Calculated properties

Calculations on the (010) surface of Al2HfO5 (space group Cmcm) (ending in 2 O over 2 Al, from the bulk band edges) with HSE06 yield a conduction band minimum below the vacuum level of 2.57 eV.

With HSE06, we obtain for the (10-12) trigonal Mg5SrP4 surface (space group P-3m1) (Mg termination above Mg and P, from the bulk band edges) a conduction band minimum below the vacuum level of 2.10 eV.

Calculations on the (103) stannite-type copper manganese tin selenide surface (Se termination above Mn, from the bulk band edges) with HSE06 yield a conduction band minimum below the vacuum level of 5.16 eV.

Calculations on the (100) tetragonal yttrium oxyfluoride surface (space group P4/nmm) (a half layer of YOF termination above YOF, from the bulk band edges) with r2SCAN yield a conduction band minimum below the vacuum level of 0.08 eV.

Calculations on the (101) orthorhombic GaCuTeSe surface (space group I2_12_12_1) (Te termination above Ga, from the bulk band edges) with r²SCAN+rVV10 yield a conduction band minimum below the vacuum level of 4.34 eV.

With r2SCAN, we obtain for the (0001) surface of Rb2HfF6 (space group P-3m1) (ending in Rb over 3 F, from the bulk band edges) a conduction band minimum below the vacuum level of 0.34 eV.

Calculations on the (110) orthorhombic BaH2TeO2F4 surface (space group Pmn2_1) (a half layer of H2F2 termination above F, from the bulk band edges) with r2SCAN yield a conduction band minimum below the vacuum level of 1.44 eV.

With HSE06, we obtain for the (10-14) surface plane of smithsonite (zinc carbonate) (O termination above ZnCO, from the bulk band edges) a conduction band minimum below the vacuum level of 2.47 eV.